According to r2SCAN+U, nickel manganite (NiMn2O4) [Imma, No. 74] has a μ_Ni of -1.65 μB.
At the r2SCAN meta-GGA level, Ba2Rh3 [Fdd2, No. 43] shows a number of electrons in occupied 5p states per Ba atom of 5.9, a centroid of the occupied Ba 5p PDOS (EF = 0) of -13.27 eV, a number of electrons in occupied 4d states per Rh atom of 8.5 and a centroid of the occupied Rh 4d PDOS (EF = 0) of -1.94 eV.